At the optB88-vdW//rev-vdW-DF2 level, the reaction Ni(EtCp)2* → Ni(cyclo[C(CHCH3)CHCHCHCH])(EtCp)* + H* on Ni/Si-terminated NiSi(111) precovered with 7.8 Ni per nm² (periodic surface cell of 1.54 square nanometres) (remark: the same calculation in rev-vdW-DF2 missed its lab check on clean surfaces' barriers; an adsorbate's ring lies on the surface, and has nearly left its metal) shows an activation energy (Ea) relative to the adsorbed reactant state of 0.76 eV. According to RPBE//rev-vdW-DF2, (CH3)2NNH2* dissociation to CH3N(CH2)NH2* + H* on NH/Mo(110) with 10.7 NH species/nm² (periodic surface cell of 1.12 square nanometres) has an activation energy (Ea) relative to the adsorbed reactant state of 1.80 eV and a TS energy vs. gas-phase reactant of 1.80 eV. At the optB88-vdW//rev-vdW-DF2 level, CH3CH2OH* dissociation to CH3CH2O* and H* on the Ir(111) surface with 1.9 preadsorbed EtCp ligands per nm² (periodic surface cell of 1.61 square nanometres) (remark: the same calculation in rev-vdW-DF2 missed its lab check on clean surfaces' barriers) shows an activation energy (Ea) relative to the adsorbed reactant state of 0.77 eV and a transition-state energy relative to the separately adsorbed products of 0.55 eV. According to rev-vdW-DF2, the reaction Ru(CH3)Cp(CO)2* → RuCp(CO)2* + CH3* on Ru(0001) precovered with 10.1 O per nm² (periodic surface cell of 1.59 square nanometres) (remark: this method missed its lab check on clean surfaces' barriers) has an activation energy (Ea) relative to the adsorbed reactant state of 1.17 eV. At the optB88-vdW//rev-vdW-DF2 level, *CHCNH2 → *CHCNH + *H on the Co/Si-terminated CoSi2(110) facet (remark: the same calculation in rev-vdW-DF2 missed its lab check) shows an activation energy (Ea) relative to the adsorbed reactant state of 1.39 eV and a TS energy vs. gas-phase reactant of -1.46 eV. According to r²SCAN+rVV10//rev-vdW-DF2, the reaction CpH* → (Cp)* + H* on Ni-terminated δ-Ni2Si(100) (axes b < a < c) precovered with 15.3 Si per nm² (periodic surface cell of 1.05 square nanometres) (remark: the same calculation in rev-vdW-DF2 missed its lab check on clean surfaces' barriers) has an activation energy (Ea) relative to the adsorbed reactant state of 1.35 eV, a TS energy vs. gas-phase reactant of -0.19 eV and a difference in gas-referenced transition-state energy between the covered and clean surfaces (covered − clean) of 1.15 eV. At the r²SCAN+rVV10//rev-vdW-DF2 level, the reaction Al(N(CH3)2)3* → Al(N(CH3)2)2* + N(CH3)2* on Al-terminated θ-CuAl2(001) precovered with 8.2 Cl per nm² (1.83 nm² cell) (remark: the same calculation in rev-vdW-DF2 missed its lab check on clean surfaces' barriers; the surface itself rearranges; the layer rearranges into a higher form than its reference, and a lower one may exist; getting through the layer probably has a higher barrier; only an estimate, as no saddle converged) shows an activation energy (Ea) relative to the adsorbed reactant state of 1.22 eV and a TS energy vs. gas-phase reactant of 0.51 eV. At the rev-vdW-DF2 level, the reaction NiCp(NO)* → Ni(cyclo[CCHCHCHCH])(NO)* + H* on Al/Ni-terminated NiAl(110) precovered with 22.4 Ni per nm² (periodic surface cell of 0.94 square nanometres) (remark: this method missed its lab check on clean surfaces' barriers; the surface itself rearranges; the layer rearranges into a higher form than its reference, and a lower one may exist; an adsorbed state may be short-lived) shows an activation energy (Ea) relative to the adsorbed reactant state of 0.88 eV. At the r²SCAN+rVV10//rev-vdW-DF2 level, the cleavage of adsorbed C2H2 into 2 surface-bound CH fragments on the Si-terminated (210) facet of HfSi (unit cell with b < c < a) (remark: the same calculation in rev-vdW-DF2 missed its lab check) shows an activation energy (Ea) relative to the adsorbed reactant state of 1.32 eV and a TS energy vs. gas-phase reactant of -1.25 eV. According to RPBE//rev-vdW-DF2, the reaction (EtCp)* → cyclo[C(CHCH3)CHCHCHCH]* + H* on Rh(100) has an activation energy (Ea) relative to the adsorbed reactant state of 0.46 eV. According to RPBE//rev-vdW-DF2, the reaction TiCl4* → TiCl3* + Cl* on Si-terminated C54-TiSi2(111) precovered with 17.6 H per nm² (1.36 nm² cell) (remark: the surface itself rearranges; the layer has a lower arrangement that the search missed; the barrier may be too high, as the path starts above the reactants' lowest state; the search may have missed a lower arrangement of the layer; may include a further rebuilding of the surface; the reactant is unbound in this method, so this means little) has an activation energy (Ea) relative to the adsorbed reactant state of 1.00 eV. At the RPBE//rev-vdW-DF2 level, the reaction Pt(CH3)2(Cp)* → Pt(CH3)2* + (Cp)* on Pt(111) (remark: an adsorbate's ring lies on the surface, and has nearly left its metal) shows an activation energy (Ea) relative to the adsorbed reactant state of 0.35 eV. At the optB88-vdW//rev-vdW-DF2 level, the reaction CH3CHCH3* → CH3CHCH2* + H* on Si/Ti-terminated Ti5Si3(0001) (remark: the same calculation in rev-vdW-DF2 missed its lab check; the program warned about an electronic state; the barrier may be too low, as DFT didn't follow the whole path) shows an activation energy (Ea) relative to the adsorbed reactant state of 0.86 eV. At the RPBE//rev-vdW-DF2 level, the reaction Ru(dmbd)(CO)3* → Ru(CH3C(CH2)C(CH2)CH2)(CO)3* + H* on Al-terminated RuAl(100) precovered with 1.2 dmbd per nm² (1.61 nm² cell, dmbd: 2,3-dimethylbutadiene) (remark: the barrier may be far too high, as the path may not begin at the reactant's lowest pose; the reactant is unbound in this method, so this means little) shows an activation energy (Ea) relative to the adsorbed reactant state of 1.97 eV. At the RPBE//rev-vdW-DF2 level, the reaction Mo(NH3)Br3* → MoBr3* + NH3* on Mo/N-terminated β-Mo2N(001) (remark: the barrier may be far too high, as the path may not begin at the reactant's lowest pose; a reactant or product has no intact minimum; further bonds break past the saddle) shows an activation energy (Ea) relative to the adsorbed reactant state of 0.56 eV. According to rev-vdW-DF2, the reaction Cu(hfac)* → Cu(CF3C(O)CC(CF3)O)* + H* on Al/Cu-terminated η2-CuAl(001) (axes b < c < a) (hfac: hexafluoroacetylacetonate) (remark: this method missed its lab check; the barrier may be too low, as DFT didn't follow the whole path; a much lower path may exist) has an activation energy (Ea) relative to the adsorbed reactant state of 1.72 eV. According to rev-vdW-DF2, the reaction CoH(PF3)4* → CoH(PF3)3* + PF3* on Co/Si-terminated CoSi(100) precovered with 3.8 I per nm² (1.56 nm² cell) (remark: this method missed its lab check on clean surfaces' barriers; the search may have missed a lower arrangement of the layer) has an activation energy (Ea) relative to the adsorbed reactant state of 1.33 eV and a TS energy vs. gas-phase reactant of 0.62 eV. At the RPBE//rev-vdW-DF2 level, CH3NH2(ads) → CH3NH(ads) + H(ads) on Al-terminated Ni2Al3(10-11) shows an activation energy (Ea) relative to the adsorbed reactant state of 0.89 eV and a TS energy vs. gas-phase reactant of 0.09 eV. At the rev-vdW-DF2 level, the reaction Hf(cyclo[CCHCHCHCH])(Cp)* → Hf(cyclo[CCHCHCHCH])* + (Cp)* on Hf/N-terminated HfN(100) (remark: this method missed its lab check; DFT didn't follow the whole path) shows an activation energy (Ea) relative to the adsorbed reactant state of 1.31 eV. According to r²SCAN+rVV10//rev-vdW-DF2, the reaction Pt(CH3)3(Cp)* → Pt(CH3)3* + (Cp)* on Si-terminated PtSi(011) (axes b < a < c) precovered with 3.8 CH3 per nm² (1.58 nm² cell) (remark: the same calculation in rev-vdW-DF2 missed its lab check on clean surfaces' barriers; the barrier may be too high, as the path starts above the reactants' lowest state; the saddle has no imaginary mode on a rigid slab; further bonds break past the saddle) has an activation energy (Ea) relative to the adsorbed reactant state of 1.37 eV and a TS energy vs. gas-phase reactant of -0.56 eV. At the optB88-vdW//rev-vdW-DF2 level, the surface reaction TiI4(a) → TiI3(a) + I(a) on the Al termination of Al3Ti(110) in the presence of 17.1 preadsorbed Al atoms per nm² (periodic surface cell of 1.4 square nanometres) (remark: the same calculation in rev-vdW-DF2 missed its lab check on clean surfaces' barriers; an adsorbed state may be short-lived; it may split as it lands; the saddle has no imaginary mode on a rigid slab) shows an activation energy (Ea) relative to the adsorbed reactant state of 0.01 eV.